DFT results

Within ωB97M-V//r2SCAN+rVV10, ZrCl4 adsorbed on dried amorphous SiO2, with strained, exposed Si and 1.4 free OH per nm² (coverage 0.69 per nm², reacted: split into ZrCl3 (on O) and Cl (on Si), 1 Zr-Cl bond opened) (remark: the same calculation in r2SCAN+rVV10 missed its lab check; one small patch, and a learned potential made the glass; the surface is metastable, as it has a lower form; other products may be lower) is found to have a reactive adsorption energy E_ads vs. gas-phase adsorbate (more negative = stronger binding) of -2.95 eV.

Within r2SCAN on r2SCAN+rVV10 geometries, 2H-WS2 (P63/mmc) with Nb on 2% of the W sites (3.7×10²⁰ cm⁻³) (bulk layered crystal, periodic array of neutral dopants, at the undoped r2SCAN+rVV10 lattice) (remark: the same calculation in HSE06 missed its lab check) is found to have a relative spin-orbit correction to the hole conductivity mass (host bands held rigid, equal hole density) of 0.0 %.

CH3CH(ads) → CH3C(ads) + H(ads) on Al-terminated Al3Ta(110) was studied in rev-vdW-DF2, where its length of the breaking C-H bond in the transition state equals 1.75 Å, its imaginary frequency of the transition state (magnitude, rigid slab) equals 700 cm^-1, its transition-state net Bader charge of the adsorbate equals -2.05 e and its zero-point energy correction to the forward activation energy equals -0.15 eV.

A Zn atom (bonded to 4 O; 2.60 Å from the defect) at interstitial H (charge -1; as H on metal; nearest metals Zn at 1.7 Å, Ga at 1.9 Å, Zn at 2.6 Å, Ga at 2.9 Å and In at 3.0 Å) in a-In–Ga–Zn–O with cation ratio In:Ga:Zn = 1:2:1 was studied in r²SCAN (remark: not checked against measurements; a learned potential made the glass; usually not the lowest form at this charge; includes a lasting rearrangement of the glass; without the cell's charged background, about 0.2 eV higher per unit of positive charge; with the core hole its sign may differ), where its initial-state Zn 1s core-level binding energy shift relative to the Zn average in the defect-free film equals -0.12 eV and its Zn 1s binding energy shift in the initial-state approximation, relative to the same atom without the defect equals 0.12 eV.

Within r²SCAN, the asymmetric 61.9° grain boundary (1 -5 5)/(-7 -1 1) (Σ17) in L12 Zr3Al (remark: may depend on the cell's size) is found to have an areal excess volume of 0.17 Å, a shortest aluminum-aluminum distance of 3.82 Å, a smallest distance between an aluminum atom and any zirconium atom of 2.76 Å and a shortest zirconium-zirconium distance of 2.85 Å.

Interstitial As (As_i) diffusion in monoclinic HfO2 [P2_1/c] (path: the lowest for long-range travel along one line, charge +3) was studied in HSE (remark: not checked against measurements), where its lowest principal component of the activation elastic dipole tensor, transition state minus the orientation average of the ground state (positive if the crystal expands) equals 2.0 eV, its second-largest eigenvalue of the migration dipole tensor P_sad − ⟨Pgs⟩, ground state averaged over its orientations, positive sign for dilation equals 6.1 eV and its highest principal value of the activation elastic dipole tensor (saddle point minus orientation-averaged ground state, positive for expansion) equals 8.5 eV.

The etch step (*N)2(*NH)SiF + HF(g) + H2O(g) → (*N)2SiF2···*NH2 + H2O(g) (HF adding across the Si-N back bond (to *NH), with H2O as the proton's relay) on β-Si3N4(0001) with 6.0 F and 6.0 NH per nm² (1.50 nm² cell) was studied in HSE06-D3(BJ)//r2SCAN+rVV10 (remark: one edge is a state of the slab's back), where its E_LUMO − E_vac of the slab (after the step, any gaseous product desorbed) equals -2.12 eV.

the intermediate in the aqueous oxidation of the Ga-N bond of Ga(OH)2(H2O)-NH2 (a cluster model of GaN) by H2O2 (3 further explicit waters, etchant at 1 mol/L, multistep oxidation; at this point: with the bond whole and a new group other than water on the metal) was studied in ωB97M-V/SMD//B3LYP-D4, where its Wiberg bond order (WBO) of the gallium–nitrogen bond to the leaving group equals 0.50, its central Ga atomic charge (IAO) equals 1.38 e and its IAO partial charge of the leaving nitrogen atom equals -0.79 e.

Within DFT-LDA, the α-PbO2-type polymorph of TiO2 with 2 substitutional Al (Ti site) and 1 O vacancy per 8 TiO2 units (a single unstressed quasi-random cell) (remark: the same calculation in r2SCAN+rVV10 missed its lab check; these methods wrongly put other TiO2 phases below rutile; the α-PbO2-type cell's phonons weren't tested) is found to have an E_rel (rutile reference) of 4.2 meV per formula unit.

Within HSE06-D3(BJ)//r2SCAN+rVV10, the reaction Al* + 3 F* + 2 C2H6(g) → Al vacancy + AlF(C2H5)2(g) + 2 HF(g) at a top Al atom (originally bonded to 5 F) on (01-12) surface of α-AlF3 at its pentacoordinate site (cell area 1.92 nm²) (remark: r2SCAN+rVV10 missed its lab check on which materials etch) is found to have a ΔE_overall per atom removed of 8.98 eV.

Within DD-r2SCAN, Li on Ga's site next to a vacancy of N in wurtzite GaN [P63mc] (in its lowest form at each charge) (remark: not checked against measurements) is found to have a minimum eigenvalue of the elastic dipole tensor P(q = -1), electron chemical potential at the VBM (positive for a defect that expands the host) of -5.1 eV, a middle eigenvalue of the elastic dipole tensor, charge state -1, EF at the valence band maximum (positive for lattice expansion) of -5.1 eV and a maximum eigenvalue of the elastic dipole tensor Pij for q = -1 and EF = E_VBM (positive = expansive) of 1.3 eV.

Within scalar-relativistic r2SCAN, a free pair of neutral sodium and bismuth atoms (lowest electronic state found, unrestricted calculation) is found to have a ⟨S²⟩(R = 0.25 Å) of 0.24, a ⟨S²⟩(R = 0.3 Å) of 0.00, a ⟨S²⟩(R = 0.35 Å) of 0.00, a ⟨S²⟩(R = 0.4 Å) of 0.00, a ⟨S²⟩(R = 0.45 Å) of 0.00 and a ⟨S²⟩(R = 0.5 Å) of 0.00.